{"compound": "reconstruction of clean monoclinic HfO₂(001) in which 2 F were then put in place of O at 8.5 per nm²", "system": "recoil ejection of F from the surface, outward normal impulse on the fluorine atom, bound to the surface via 3 hafnium neighbors and recessed 2.54 Å from the highest atom, recoil energy 16.88 eV, one trajectory in a 1.06 nm² cell at 0 K", "method": "r²SCAN molecular dynamics", "elevation of F relative to its starting height at an elapsed time of 45.11 fs [Å]": 3.51, "elevation of F relative to its starting height at an elapsed time of 58.26 fs [Å]": 4.03, "elevation of F relative to its starting height at an elapsed time of 72.76 fs [Å]": 4.54, "elevation of F relative to its starting height at an elapsed time of 88.09 fs [Å]": 5.05}